Simulation summary

## monoclinic HfO2 [P21/c], Mg on Hf's site next to Nb on Hf's site, charge -1, atom: O with 1 Nb at 1.87 Å, 1 Hf at 2.08 Å and 1 Mg at 2.27 Å, 1.9 Å from the defect
r2SCAN ΔSCF results
remark: such values missed their lab check
O 1s binding energy shift with respect to the corresponding site in the pristine bulk: -0.08 eV
O 1s binding energy minus its site-averaged value in the defect-free lattice: -0.32 eV
initial-state contribution to the O 1s core-level shift relative to the same site in the perfect crystal: 0.21 eV
final-state contribution to the O 1s core-level shift relative to the same site in the perfect crystal: -0.29 eV

## a-In-Ga-O (cation ratio In:Ga = 1:1), O atom (bonded to 2 In and 2 Ga; 2.88 Å from the defect) at an O vacancy (charge +2; the missing O was bonded to 3 Ga; nearest metals Ga at 2.0 Å, Ga at 2.2 Å, Ga at 2.3 Å, Ga at 3.2 Å and In at 3.5 Å)
LAK on r2SCAN geometries results
remark: such values missed their lab check; a learned potential made the glass
¹⁷O quadrupolar coupling constant C_Q: 3.19 MHz

## La- and V-codoped o-HfO₂ (Pca2₁), La at 6.25% and V at 6.25% of the cation sublattice, at zero stress, single quasirandom Hf₂₈La₂V₂O₆₄ supercell without domain walls, tensor axes: 1 long axis, 3 along P (P = 0 in fluorite)
DFT-LDA results
remark: not checked against measurements
second-order elastic constant C11: 332 GPa
second-order elastic constant C22: 369 GPa
second-order elastic constant C33: 370 GPa
second-order elastic constant C23: 133 GPa
second-order elastic constant C13: 110 GPa
second-order elastic constant C12: 134 GPa

## second intermediate in the aqueous cleavage of the Si-N bond of Si(NH2)(OH)2-NH2 (a cluster model of silicon nitride) by F⁻ with NH4⁺, 3 further explicit waters, etchant at 1 mol/L, its parts already together, associative path; at this point: adduct
ωB97M-V/SMD//B3LYP-D4 results
Si(central)–N(leaving) Wiberg index: 0.42
intrinsic atomic orbital (IAO) charge on the Si center: 1.86 e
IAO partial charge of the leaving nitrogen atom: -0.77 e
WBI of the newly formed Si–F bond: 0.50

## amorphous SiO2 with 4.1 OH per nm², band of the antisymmetric C-H stretch of CH3 bonded to C (2 modes per cell) at the reacting site after the step O-H* + O-Si(nPr)Cl2* → (O)2Si(nPr)Cl* + HCl (earlier: Si(nPr)Cl3 binds at O-H and loses Cl as HCl), 1.5 nm² cell
DFT (PBEsol) results
remark: such values missed their lab check in r2SCAN+rVV10; one small patch, and a learned potential made the glass; the product may have lower forms
intensity-weighted band centre (harmonic): 3029 cm⁻¹

## (0001)-oriented wurtzite Al₀.₆₇Sc₀.₃₃N between shorted (110)-oriented molybdenum electrodes, 8 cation planes thick, ordered alloy with zigzag chains of the rarer cation, bcc Mo strained to fit the film, single domain, with Si in place of all the outermost cations at its top interface
TASK on r2SCAN+rVV10 geometries results
remark: not checked against measurements; an interface reacted; such voltages were far off in lab checks, mostly with the wrong sign
built-in voltage V_bi (top minus bottom electron barrier, D = 0): 0.31 V

## chlorine substituting for oxygen in amorphous indium zinc oxide with In:Zn = 2:1, O site, originally CN = 4 with r(O–In) = 2.05, 2.10, 2.20, 2.34 Å
DFT (r2SCAN) results
remark: a learned potential made the glass; not checked against measurements; one site in one model
Fermi level, counted upwards from the conduction band minimum, at which the ion takes two electrons and parts into a neutral O vacancy and a distant ion (charge +1): 0.85 eV

## clean (001) surface of GaAs in the β2(2×4) structure, neutral Mg atom on Ga's site, surface supercell of 2.55 nm²
r2SCAN+rVV10 results
remark: this method missed its lab check; a carrier lies partly on the slab's underside; may include the trapping of the dopant's carrier
E_seg, 6th → 2nd atomic layer (4-fold site), negative if favorable: 0.05 eV
segregation energy from layer 6 to a threefold site in layer 2, negative if favored: -0.27 eV
E_seg(6→4), negative = favourable: -0.31 eV

## Me-amd adsorbed on Si-terminated NiSi2(111) precovered with 15.6 Si per nm², 1.15 nm² cell, Me-amd: N,N'-dimethylacetamidinate
rev-vdW-DF2 results
remark: this method missed its lab check on clean surfaces; the surface itself rearranges; the layer rearranges into a lower form than its reference
E_f [CH₄(g)/NH₃(g)/H₂(g) reference]: 2.72 eV

## InAs, point defect H_As, charge state 0, optimized geometry with off-center H, similar to an interstitial-vacancy complex
HSE06 (partly with r2SCAN force constants) + T-matrix and Boltzmann transport results
remark: the same calculation in r2SCAN missed its lab check; from a small supercell, whose images affect the defect strongly
phonon thermal conductivity at room temperature and a defect density of 1 × 10¹⁷ cm⁻³: 27.1 W/mK
κ_L at room temperature with 1 × 10¹⁸ defects/cm³: 26.2 W/mK
lattice thermal conductivity κ_l (300 K, 1e19 defects/cm³): 20.8 W/mK
lattice thermal conductivity at room temperature for a defect concentration of 1 × 10²⁰ cm⁻³: 10.5 W/mK
phonon heat conductivity for 1 × 10²¹ defects per cubic centimeter at room temperature: 4.21 W/mK

## AlSb [F-43m], recoiling Sb atom, bonded to 4 Al, 144-atom cell at 0 K, kicked along [-0.08 -1 -0.75], 33° from pointing at a bonded neighbour, on a line that passes 0.7 Å from the Sb atom 4.3 Å ahead
r2SCAN molecular dynamics results
highest kinetic energy reached by any atom except the primary knock-on atom after a recoil of 6.91 eV: 1.4 eV
highest kinetic energy reached by any atom except the primary knock-on atom after a recoil of 8.29 eV: 1.7 eV
highest kinetic energy reached by any atom except the primary knock-on atom after a recoil of 9.95 eV: 2.0 eV
highest kinetic energy reached by any atom except the primary knock-on atom after a recoil of 11.9 eV: 2.4 eV
highest kinetic energy reached by any atom except the primary knock-on atom after a recoil of 14.3 eV: 2.8 eV
highest kinetic energy reached by any atom except the primary knock-on atom after a recoil of 17.2 eV: 3.8 eV

## isolated Mn adatom on Ag(111) under 3% biaxial compressive strain
r2SCAN+rVV10 results
remark: this method missed its lab check on metal adatoms
adatom adsorption energy E_ads (gas-phase atom as zero, negative if bound): -1.897 eV

## N-decorated O vacancy near the interface of amorphous HfO₂ on amorphous SiO₂, within non-crystalline HfO₂, 2.7 Å from interface no. 1
HISS results
remark: one site in one model; includes a wider rearrangement of the stack; the same calculation in HSE06 missed its lab check
+3/+1 trap level above the valence band edge of amorphous HfO₂: 2.08 eV

## H interstitial at the Σ5 (310)[001] symmetric tilt GB in fcc Cu, 0.20 nm² of boundary per H atom, tensile test along the boundary normal at T = 0 K, in-plane lattice constants held fixed, 40-site bicrystal, shortest in-plane dimension 3.6 Å, boundary separation 12 Å
DFT (PBEsol) results
remark: not checked against measurements; too small to tell from the scatter between runs
segregation-induced change in ideal GB tensile strength relative to the clean GB: -7.3 %

## the gas-phase ligand exchange YCl3 + SiH2I2 → YCl2I + SiH2ClI
transition-state theory with Eckart tunneling on r2SCAN-D4//ωB97X-D3(BJ) results
remark: not checked against measurements
log10 of the high-pressure-limit rate constant (cm³ molecule⁻¹ s⁻¹) at 100 °C: -16.4
log10 of the high-pressure-limit rate constant (cm³ molecule⁻¹ s⁻¹) at 200 °C: -16.1
log10 of the high-pressure-limit rate constant (cm³ molecule⁻¹ s⁻¹) at 300 °C: -15.9
log10 of the high-pressure-limit rate constant (cm³ molecule⁻¹ s⁻¹) at 400 °C: -15.7

## initial complex of WOF₄ with Al(C₂H₅)₃ on the gas-phase ligand-exchange pathway to WO(C₂H₅)F₃ + Al(C₂H₅)₂F, singlet state
PBE0-D3(BJ)//ωB97X-D3(BJ) results
remark: not checked against measurements
298 K enthalpy referenced to the isolated reactants: -37.4 kJ mol⁻¹

## hexagonal BN, Si_B-Be_B associate, at the measured lattice, charge +1, spin 1/2, about C1 symmetry, nucleus: Si with 4 N at 1.63 to 1.99 Å, part of the defect, 4.06 Å from the atom with the most spin
hybrid DFT (HSE06) results
remark: the isotropic part lacks core polarization
isotropic ²⁹Si hyperfine parameter A_iso: 1.81 MHz
axial component b of the ²⁹Si hyperfine tensor (A∥ = a + 2b): -0.20 MHz

## interstitial O near the interface of amorphous La2O3 on amorphous SiO2, 1.8 Å into the amorphous La2O3 from interface 1, bonded to 4 La at charge +2, bonded to 4 La at charge -2
hybrid DFT (HSE06) results
remark: one site in one model; shallow levels aren't counted; includes a wider rearrangement of the stack; the defect moves or rebonds away from this site; its depth differs with its charge
lowest-formation-energy charge state with the Fermi level at the valence band edge of amorphous La₂O₃: 2 e
charge state of lowest formation energy at the conduction band minimum of amorphous La₂O₃: -2 e

## In-Ga-Zn oxide (amorphous, 3:2:1 metal atomic ratio), O atom (bonded to 3 In and 1 Zn; 2.69 Å from the defect) at interstitial H (charge +1; as a hydroxyl; nearest metals In at 2.6 Å, In at 2.6 Å, Ga at 2.6 Å, Ga at 2.7 Å and In at 3.0 Å)
DFT (r2SCAN) results
remark: not checked against measurements; a learned potential made the glass; without the cell's charged background, about 0.2 eV higher per unit of positive charge; with the core hole its sign may differ
O 1s BE shift (initial state only) vs. mean O BE of the defect-free film: -0.36 eV
O 1s binding energy shift in the initial-state approximation, relative to the same atom without the defect: 0.06 eV

## adsorption structure of CH₄ on bare, non-hydroxylated β-Si₃N₄(10-10), adsorbed without dissociation, 0.76/nm²
r2SCAN+rVV10 results
closest-contact distance between adsorbate H and surface Si atoms not bonded to each other: 2.25 Å
largest change in C-H bond length on adsorption: 0.015 Å

## sulfur-alloyed rutile TiO₂ containing 1 S in place of O per 16 formula units, stress-free, space group Fmm2, the ideal rutile cell's axes a ≤ b
DFT-LDA results
remark: the same calculation in r2SCAN+rVV10 missed its lab check; the rutile cell can't hold a distortion that may lower it; the cell is polar, so this may be a frozen ferroelectric's response; undoped rutile TiO2 comes out much too soft
ω_soft (E ∥ a): 39 cm⁻¹
soft-mode wavenumber along b: 39 cm⁻¹
soft-mode frequency (E ∥ c): 49 cm⁻¹
soft-mode fraction of the ionic dielectric constant along a: 0.51
soft-mode fraction of the ionic dielectric constant along b: 0.51
Δε_soft/ε_ion along c: 0.66

## GaAs, Sn_Ga-B_Ga associate, charge +1, Cs symmetry, local vibrational mode: the 2nd highest of 3
PBEsol at r2SCAN's lattice results
harmonic mode frequency ω (64-site supercell, Brillouin zone sampled at one point): 513 cm⁻¹

## cyclo-C(CH₂CH₃)CH₂CH₂CH₂CH_ads at the Ir(100) surface
r2SCAN+rVV10//rev-vdW-DF2 results
remark: the same calculation in rev-vdW-DF2 missed its lab check on binding energies
Gibbs adsorption energy within the harmonic approximation at 200 °C and 10 Pa: -0.84 eV
Gibbs adsorption energy within the harmonic approximation at 300 °C and 10 Pa: -0.55 eV
Gibbs adsorption energy within the harmonic approximation at 400 °C and 10 Pa: -0.26 eV

## the second transition state in the aqueous oxidation of the Ge-Si bond of Ge(OH)-Si at a corner of a ten-atom cage cut from silicon and capped with H, as on a (111) face, with Si elsewhere (a cluster model of SiGe) by HO2⁻, 3 further explicit waters, etchant at 1 mol/L, multistep oxidation; at this point: Ge-O forms, Ge-Si breaks and O-O breaks
B3LYP-D4/C-PCM results
Ge–Si(leaving group) distance: 2.850 Å
magnitude of the imaginary frequency ν‡: 255 cm⁻¹
Ge-O distance (forming bond): 2.562 Å
angle of the bond being formed to the leaving-group bond: 37 deg